r²SCAN+rVV10 gives hydroxylated bixbyite Y2O3(111), with 3.1 bridging OH per nm², after adsorbing 0.5 HCl per nm² (1.94 nm² cell) (remark: from a provisional projection) a mean Cl-Y ICOHP (added Cl bonded to 3 Y) of -1.80 eV and a mean Cl-Y bond order ICOBI (added Cl bonded to 3 Y) of 0.27.